[PBEsol] Mg substituting for Hf in a stack of amorphous HfO2 sandwiched between TiN(001) electrodes, with 5.2 nm⁻² of excess O, 3.1 Å from the electrode's outer plane at interface 1, in the amorphous HfO2, at a site bonded to 1 N + 7 O, 8.6×10¹³ per cm² (remark: one site in one model; includes a wider rearrangement of the stack; only its sign was checked against measurements): shift in electron barrier height (positive if the EWF increases) = 0.12 eV